Simulation summary

| crystal | space group | system | theory | remark | result |
|---|---|---|---|---|---|
| amorphous Ga2O3 | - | O atom (bonded to 3 Ga at 1.85 to 2.01 Å) (the lower in coupling of 2 such), defect-free, quenched sample 4 | r²SCAN with semicore states | such values missed their lab check; a learned potential made the glass | quadrupole coupling C_Q of ¹⁷O -3.00 MHz |
| interstitial H in a stack of amorphous HfO$_2$ sandwiched between TiN(001) electrodes | - | separation of 1.6 Å from the electrode's top atomic plane facing interface 1, areal concentration 8.6×10¹³ cm⁻² | GGA-PBEsol | one site in one model | number of Bader electrons that the electrode gains from the defect -0.35; Bader charge of the H atom -0.54 e |
| Si(111), with one H on each top Si atom | - | etch step (*Si)3Si• + CF4(g) → (*Si)3SiF + CF3(g) (the dangling bond taking F from CF4), 1.15 nm² cell | transition-state theory on HSE06-D3(BJ)//r²SCAN+rVV10 with a ωB97M-V cluster correction | r2SCAN+rVV10 missed its lab check on barriers; semilocal DFT tends to lower or remove radicals' barriers | log10 of the rate of crossing the barrier in s⁻¹ (from the gas at 1 Torr, per free site, 25 °C) -22.6; log10 of the rate of crossing the barrier in s⁻¹ (from the gas at 1 Torr, per free site, 250 °C) -11.4; log10 of the rate of crossing the barrier in s⁻¹ (from the gas at 1 Torr, per free site, 600 °C) -5.2; log10 of the rate constant of crossing the barrier in s⁻¹ (from the adsorbed state, 25 °C) -14.0 |
| gas-phase reaction BiH2Cl → BiH + HCl | - | - | CCSD(T)//ωB97M-V | not checked against measurements; the products need a change of spin | activation enthalpy at 298 K (one step) 141.4 kJ/mol |
| reaction BOF$_2$⁺(g) → BF$_2$(g) + O⁺(g) | - | - | ωB97M-V//ωB97X-D3(BJ) | not checked against measurements; unsure, as CCSD(T) disagrees | dissociation energy at 0 K 6.44 eV |
| CH$_3$ substituting for Se in freestanding monolayer 2H-WSe$_2$ | - | - | rev-vdW-DF2 | the same atoms are lower as another defect; a lower bound, as the guest's own compounds aren't counted; not checked against measurements | formation energy when neutral (W-rich, with C from graphite and H from H2 gas) 2.34 eV; formation energy when neutral (Se-rich, with C from graphite and H from H2 gas) 3.08 eV |
| amorphous In-Ga-Zn-O (In:Ga:Zn = 1:1:2) | - | O atom (bonded to 1 In, 1 Ga and 2 Zn; 3.04 Å from the defect) at an O vacancy (charge +2; the missing O was bonded to 1 In and 2 Ga; nearest metals In at 2.2 Å, Ga at 3.0 Å, Ga at 3.0 Å, Zn at 3.1 Å and Ga at 3.4 Å) | r²SCAN | such values missed their lab check; a learned potential made the glass | quadrupole coupling C_Q of ¹⁷O 3.55 MHz; field-gradient asymmetry η 0.60 |
| InGaZnO4 | P2/m | interstitial F, Ga and Zn ordered in rows, charge 0, spin 1/2, about Cs symmetry, nucleus: Zn with 4 O at 1.96 to 1.99 Å, 3.53 Å from the atom with the most spin, mean of 2 alike | HSE06 | the isotropic part lacks core polarization | principal ⁶⁷Zn hyperfine value (smallest in size) -6.69 MHz; principal ⁶⁷Zn hyperfine value (middle in size) -8.38 MHz; principal ⁶⁷Zn hyperfine value (largest in size) -9.95 MHz |